DFT results

DFT (PBEsol) gives Ti12In2GaSn (P-6m2) (remark: doubtful: the cell and its end members may not have kept one structure) an energy of mixing from Ti6InGa and Ti6InSn in the P-6m2 structure of -1.151 meV/atom.